Calculated properties

We ran optB86b-vdW on r²SCAN geometries on gallium impurity atoms dissolved in tetragonal IrO2 (space group #136) (rich limits from the elemental reference phases or the onset of spontaneous vacancy formation, neglecting secondary compound phases) (remark: the same calculation in r2SCAN missed its lab check) and found that its equilibrium activation energy for diffusion by the Ir vacancy mechanism, relative to its most stable site (Ir-rich limit) is 7.70 eV and its equilibrium Ea for Ir-vacancy-assisted diffusion from the ground-state site, O-rich is 4.86 eV. When rhodium impurity atoms dissolved in orthorhombic IrSi (space group #62) (rich limits from the elemental reference phases or the onset of spontaneous vacancy formation, neglecting secondary compound phases) is calculated with PBEsol on r²SCAN geometries (remark: the same calculation in r2SCAN missed its lab check; this route is in doubt), the equilibrium activation energy for diffusion by the Ir vacancy mechanism, relative to its most stable site (Ir-rich limit) is 4.71 eV, the equilibrium Ea for Si-vacancy-assisted diffusion from the ground-state site, Ir-rich is 4.69 eV, the equilibrium Ea for Ir-vacancy-assisted diffusion from the ground-state site, Si-rich is 3.26 eV and the equilibrium activation energy for diffusion by the Si vacancy mechanism, relative to its most stable site (Si-rich limit) is 9.05 eV.